DFT results

* lithium calcium iodide (Li2CaI4) in C2/m, (110) surface, 8.6 Å thick: r²SCAN EA 2.34 eV
* MnOF2 in P2_1/c, (010) surface, 4.9 Å thick: PBEsol EA 5.60 eV
* sodium copper zirconium sulfide (Na2Cu2ZrS4) in C2/m, (010) surface, 7.4 Å thick: PBEsol EA 3.56 eV
* cesium scandium cadmium chloride (CsScCdCl6) in P312, (11-20) surface, 6.7 Å thick: LDA EA 4.15 eV
* RbKCaH4 in I4mm, (100) surface, 8.8 Å film: PBEsol EA 0.90 eV
* calcium hafnium nitride (CaHfN2) in R-3m, (11-20) surface, 11.4 Å thick: HSE12s EA 1.89 eV
* indium aluminum antimonide (InAl2Sb3) in Imm2, (010) surface, 20.0 Å thick: HSE03 EA 3.99 eV
* CdBr2, Zn substituting for Cd in a sheet, 1 in 12: HSE12s EA 3.57 eV
* ordered WS0.5Te1.5 in Pm, two-dimensional crystal, 1 monolayer: LDA (remark: doubtful) EA 4.87 eV
* BaAg2SiSe2Te2 in Fmm2, (110) surface, 7.3 Å film: HSE06 EA 3.31 eV
* platinum sulfide (PtS2) in P6_3mc, two-dimensional crystal, 2 monolayers: sX-LDA (remark: doubtful) EA 5.08 eV
* sodium nickel oxide (NaNiO2) in P2_1/c, (110) surface, 11.7 Å thick: HSE06 EA 3.35 eV
* cesium lead chloride (Cs2PbCl6) in P-3m1, (10-10) surface, 18.9 Å thick: LDA EA 5.00 eV
* zirconium selenide (Zr2Se) in P6_3/mmc, (11-20) surface, 3.5 Å thick: HSE06 (remark: doubtful) EA 4.03 eV
* Ba2ThCu2S5 in C2/m, (010) surface, 6.1 Å film: HSE06 EA 2.85 eV
* Ga2AlSb3 in Cmc21, (100) surface, 19.4 Å film: r²SCAN EA 3.77 eV